Simulation summary

Compound, Symmetry, Case, Theory, Remark, Result
tetragonal Ru₂Al₃, I4/mmm, "molybdenum substitutional on aluminum (Mo_{Al}) (next to 6 Al and 8 Ru), 1 in 15", rev-vdW-DF2, doubtful: it includes the strain energy of another functional's geometry, substitution energy E_sub 1.19 eV
La6IrTe2, P31m, -, r²SCAN+SOC, -, density of states within about 0.4 eV of the Fermi energy 0.990 states/eV per atom
Sc2FeAl4Ge2, I4/mmm, "(101) surface, 7.8 Å film", r²SCAN, -, γ_surf 1.61 J/m²
trigonal CoAl, P3m1, "(112̄0)-oriented surface, 5.3 Å film", r²SCAN, -, γ_surf 1.67 J/m²
Y5Au4Al, P4/mmm, "(110) surface, 10.1 Å film", r²SCAN, -, average nearest-neighbor distance ⟨d_NN⟩ 2.977 angstrom; geometric slab thickness excluding atomic radii 7.737 angstrom; closest atom–atom distance 2.917 angstrom
rhombohedral Sr₃CoIrO₆, R3̄c, "neutral antisite strontium on the cobalt sublattice (Sr_{Co}), 44-atom cell", PBEsol, "doubtful: the run may have ended in a false, metastable or unconverged electronic or spin state", density of states within about 0.4 eV of the Fermi energy 0.501 states/eV per atom; degree of spin polarisation around E_F -37.28 %; net spin magnetic moment per cell 12.54 Bohr magnetons; largest atomic spin magnetic moment 2.629 Bohr magnetons
SrWO4, Cmc21, "(110) surface, 7.5 Å film", HSE06, -, calculated band-gap energy 4.81 eV
monoclinic In₂MnZr₂S₆, C2/m, -, r²SCAN, not the ground state, formation energy per atom -1.30 eV/atom
tetragonal MgTaIr₂, P4/mmm, "(110)-oriented surface, 4.2 Å film", PBEsol, -, work function Φ 4.40 eV
orthorhombic CrSCl, Pmmn, "two-dimensional structure, 2 layers", r²SCAN, -, largest atomic spin magnetic moment 3.044 Bohr magnetons
tetragonal La₂Pd₅Si₂, P4/mmm, "neutral palladium vacancy (V_{Pd}) (12-fold site), 36-atom cell, from the pure elements", PBEsol, -, formation energy E_f 1.64 eV
monoclinic Hf₃Ti₂Se₁₀, C2/m, "two-dimensional structure, 2 layers", r²SCAN+D3(BJ)-ATM, -, electron affinity χ 5.38 eV
ScRh3B4, P63/m, -, r²SCAN, -, density of states within about 0.4 eV of the Fermi energy 0.173 states/eV per atom
rhombohedral Pt₃B₂, R3̄c, "(101̄0)-oriented surface, 6.8 Å film", r²SCAN, -, γ_surf 1.83 J/m²
monoclinic Li₂Cu₂TeO₆, C2/m, "neutral copper vacancy (V_{Cu}), 33-atom cell", optPBE-vdW, -, calculated largest gap near E_F 1.178 eV; calculated HOMO-LUMO energy gap ΔE_HL 0.000 eV
Fr2HgF2Cl2, I4/mmm, "(001) surface, 8.0 Å film", optPBE-vdW, -, electron affinity χ 3.09 eV